Simulation summary

At the RPBE//rev-vdW-DF2 level, the step from cyclo[C(CHC)CHCHCHCH]* and O* (initial state) to cyclo[C(CHC)CCHCHCH]* and OH* (final state) on the Ru(0001) facet (remark: not checked against measurements) shows a Δ_rE for separately adsorbed species of 1.30 eV.
At the r2SCAN+rVV10 level, the reaction PhPO3H2 → C6H6O3P* + H* (by O-H scission; PhPO3H2 = phenylphosphonic acid) on bare Mo(110) slab (1.12 nm² of surface per supercell) (remark: not checked against measurements) shows a ΔE_r for forming the adsorbed products from the non-interacting reactants of -6.14 eV.